trigonal TiNb2CN2 (space group P3m1, no. 156) by r2SCAN => V/N 11 Å3/atom
trigonal La2Pt2SbP (space group P3m1, no. 156) by AM05 => V/N 23 Å3/atom